Computed values

Gd3CuO6 [P-1], temperature: 300; Boltzmann equation in r²SCAN+U; mean fractional phonon linewidth ⟨Γ/ω⟩ at room temperature from r²SCAN+U: 2.6 %; coherence fraction κC/κL at room temperature (r2SCAN+U, BTE): 13.19 %